Formula & System & Theory & Remark & Zinc-67 quadrupolar coupling C_Q [MHz] & EFG tensor asymmetry \\
\hline
a-InGaZnO4 cooled at a rate of 270 × 10¹² K/s & Zn atom (neighbours O at 1.79, 1.84 and 2.07 Å; nearest metal In at 2.94 Å; 2.11 Å from the defect) at an O vacancy (charge +2; the missing O was bonded to 1 In, 1 Ga and 1 Zn; nearest metals Zn at 2.1 Å, In at 2.5 Å, Ga at 3.0 Å, Ga at 3.1 Å and Ga at 3.5 Å) & DFT (r2SCAN) & such values missed their lab check; a learned potential made the glass; the sign means little, as η is near 1 & -50.7 & 0.94 \\